monoclinic ordered Hf0.25Zr0.25Ti0.5S2 [C2/m], 2D sheet, 1 layer
functional: r2SCAN+D3(BJ)
calculated Eg (direct): 0.743 eV